First-principles data

formula, symmetry, system, functional, result
Sr₂Ru₄Ge₂AsP, Amm2, -, HSE06, ΔE_f -0.8 eV atom⁻¹
SrMn₂Bi₂, P3̄m1, keeping the CaMn₂Bi₂ lattice, r²SCAN+SOC, mean density of states in a window of roughly ±0.2 eV centred on E_F 0.339 states/eV per atom; largest local magnetic moment (spin contribution) 4.394 μB; largest orbital moment magnitude on any atom 0.033 μB